At the HSE06 level, a Fe_Co center (next to 5 Si and 3 V) in rhombohedral VCo2Si3 in No. 160 (1 of 8 replaced) shows a substitution energy of 1.3 eV.